FeZnGe (space group Pmmm) was studied in DFT (r2SCAN), where its germanium electric field gradient (Vzz) equals -17.3 ×10²¹ V/m², its η of the EFG at Ge equals 0.67, its size of the Ge NMR quadrupolar coupling CQ equals 82.0 MHz and its highest nuclear quadrupole resonance frequency of germanium equals 13.2 MHz.
Ba1 Ga1 Sr2 (space group I4/mmm) was studied in DFT (r2SCAN), where its barium electric field gradient (Vzz) equals 3.32 ×10²¹ V/m², its η of the EFG at Ba equals 0.00, its size of the Ba NMR quadrupolar coupling CQ equals 19.0 MHz, its highest nuclear quadrupole resonance frequency of barium equals 9.48 MHz, its gallium electric field gradient (Vzz) equals -1.80 ×10²¹ V/m² and its η of the EFG at Ga equals 0.00.